Calculated properties

* Ru₇V₃ (space group Immm, No. 71): r2SCAN reflectivity (450 nm) 70 %, reflectivity (550 nm) 69 %, reflectivity (633 nm) 69 %, reflectivity (650 nm) 69 %
* CoLi₂O₈Sn₃ (space group R-3m, No. 166): r2SCAN+U net magnetic moment μ 0.00 Bohr magnetons per atom
* Ni2CoNpO8 (space group Cmmm): HSE06 theoretical electronic band gap 0.80 eV
* GaIr₂Ti₈ (space group C2/m, No. 12): r2SCAN principal component of the electric field gradient at the gallium site 5.36 ×10²¹ V/m², asymmetry parameter of the electric field gradient at Ga 0.06, magnitude of the Ga quadrupole coupling constant 22.2 MHz, frequency of the uppermost Ga NQR line 11.1 MHz
* FrPbSn (space group P4/nmm): r2SCAN reflectivity (450 nm) 43 %, reflectivity (550 nm) 38 %, reflectivity (633 nm) 32 %, reflectivity (650 nm) 33 %
* CSScZr (space group P6₃mc, No. 186): r2SCAN shear modulus 113 GPa, Young's modulus 271 GPa, ν 0.20, density 4.86 g/cc, incompressibility K 153 GPa, universal anisotropic index 0.00
* Cr3S4 (space group P63/m): r2SCAN minimum chromium–sulfur bond distance d_min 2.36 Å
* CuGaMg₆ (space group I4/mmm, No. 139): r2SCAN formation energy -0.03 eV per atom
* RbLiBeBr4 (space group P21/m): r2SCAN+rVV10 electron mass 12° off the a-axis 0.36 m0, electron mass transverse to that direction 0.35 m0
* NiRh₂Sc₃Sn₃ (space group P-62m, No. 189): r2SCAN Im ε_inter at ħω = 0.5 eV 28, Im ε_inter at ħω = 0.75 eV 8.0, Im ε_inter at ħω = 1 eV 8.5, Im ε_inter at ħω = 1.25 eV 30, Im ε_inter at ħω = 1.5 eV 25, Im ε_inter at ħω = 2 eV 21
* Ca2ScTaN4 (space group P2/m): r2SCAN 3d-projected electron count per Sc site in the occupied bands 1.4, DOS-weighted average of E − E_VBM over occupied Sc 3d states -2.52 eV, 5d-projected electron count per Ta site in the occupied bands 2.7, DOS-weighted average of E − E_VBM over occupied Ta 5d states -3.70 eV, 2p-projected electron count per N site in the occupied bands 4.4, DOS-weighted average of E − E_VBM over occupied N 2p states -2.55 eV
* ytterbium(II) borohydride (space group P4₂/m, No. 84): HSE06 theoretical smallest valence-to-conduction band separation at the same k-point 3.40 eV, theoretical band-gap energy (incl. SOC) 2.77 eV, theoretical spin-orbit-corrected direct band-gap energy 2.78 eV
* Ge₄InPd₂Y₄ (space group C2/m, No. 12): r2SCAN unscreened Drude ħω_p 2.18 eV, lowest of the three principal unscreened plasma energies 1.56 eV, lowest plasmon excitation energy 14.71 eV, solar absorptance of an opaque sample 49 %, T_vis of a 10 nm film 22 %, width of the hyperbolic frequency range 0.00 eV
* Ag₆SrZn₆ (space group Immm, No. 71): r2SCAN ⟨V_Bader⟩(Sr) 17.8 Å³, ⟨V_Bader⟩(Ag) 19.4 Å³, ⟨V_Bader⟩(Zn) 14.9 Å³
* PtRhW₂ (space group Cmmm, No. 65): r2SCAN formation energy -0.17 eV per atom
* ErGa (space group Cmcm): r2SCAN small-sphere absorption in water over the 400–700 nm range 19 μm²/μm³, small-sphere absorption in water over the 700–1350 nm range 6.9 μm²/μm³
* ScF3 (space group R-3c): r2SCAN 3d-projected electron count per Sc site in the occupied bands 1.0, DOS-weighted average of E − E_VBM over occupied Sc 3d states -1.97 eV, 2p-projected electron count per F site in the occupied bands 5.6, DOS-weighted average of E − E_VBM over occupied F 2p states -1.22 eV
* Na₂In₂(HPO₄)₄·H₂O (space group P-1, No. 2): HSE06 theoretical smallest valence-to-conduction band separation at the same k-point 6.08 eV, theoretical band-gap energy (incl. SOC) 5.99 eV
* Ag₂Br₈PbPu (space group P-1, No. 2): r2SCAN+rVV10 electron effective mass for density of states calculations 9.7 m0, NC (300 K) 7.6e+20 cm⁻³, splitting between the lowest CB and the next like-spin CB 0.27 eV, energy offset to the CBM of the other spin channel 1.28 eV, effective mass of holes 2.0 m0, valence band DOS mass 3.7 m0
* CoGe₄Ir₂ (space group C2/m, No. 12): r2SCAN shear modulus 52.5 GPa, Young's modulus 140 GPa, ν 0.33, density 10.7 g/cc, incompressibility K 135 GPa, universal anisotropic index 2.8
* SrMgF4 (space group Cmc21): r2SCAN formation energy -4.02 eV per atom
* CsNaPtBi2 (space group Cmcm): r2SCAN+rVV10 mean atomic volume 32.9 Å^3/atom
* KCN₄HO₅ (space group Cc, No. 9): r2SCAN C46 0.6 GPa
* PbGd2F8 (space group C2/m): r2SCAN separation of the two highest valence bands in the VBM spin channel 0.02 eV
* EuNaO₇P₂ (space group P2₁/c, No. 14): r2SCAN shifted to the HSE06 gap direct absorption edge (α = 1 μm⁻¹) 3.00 eV, theoretical energy difference ΔE (absorption onset minus band gap) 0.07 eV, direct absorption edge (α = 10 μm⁻¹) 3.03 eV, direct optical absorption coefficient α at λ = 589 nm 0.00 per μm, η_max of an ideal 0.5 μm thick solar cell (direct transitions only) 4.5 %
* C₅H₆O₄ (space group P-1, No. 2): r2SCAN+rVV10 energy spacing of the two uppermost valence bands 0.00 eV
* CsNbSBr4 (space group C2): r2SCAN+rVV10 magnitude of the Nb quadrupole coupling constant 23.6 MHz, frequency of the uppermost Nb NQR line 3.71 MHz, principal component of the electric field gradient at the sulfur site -3.12 ×10²¹ V/m², asymmetry parameter of the electric field gradient at S 0.32, magnitude of the S quadrupole coupling constant 5.23 MHz, frequency of the uppermost S NQR line 2.66 MHz
* FeGeIrRu (space group F-43m, No. 216): r2SCAN reflectivity (450 nm) 56 %, reflectivity (550 nm) 54 %, reflectivity (633 nm) 54 %, reflectivity (650 nm) 54 %
* CdHgI₄In₂ (space group C2/m, No. 12): r2SCAN+rVV10 shifted to the HSE06 gap theoretical energy difference ΔE (absorption onset minus band gap) 0.75 eV, direct absorption edge (α = 10 μm⁻¹) 2.56 eV, direct optical absorption coefficient α at λ = 589 nm 4.0 per μm, η_max of an ideal 0.5 μm thick solar cell (direct transitions only) 13.5 %
* Y3PtGa3Si2 (space group P-62m): r2SCAN minimum gallium–silicon bond distance d_min 2.68 Å, minimum platinum–gallium bond distance d_min 2.68 Å, minimum yttrium–platinum bond distance d_min 2.87 Å
* PbAc2S4 (space group I-42d): r2SCAN+rVV10 minimum actinium–sulfur bond distance d_min 3.01 Å, minimum lead–sulfur bond distance d_min 3.03 Å
* CaCuGe₂O₆ (space group P2₁/c, No. 14): r2SCAN+U average net Bader charge per Ca atom 1.66 e, average net Bader charge per Cu atom 1.26 e, average net Bader charge per Ge atom 2.46 e, average net Bader charge per O atom -1.31 e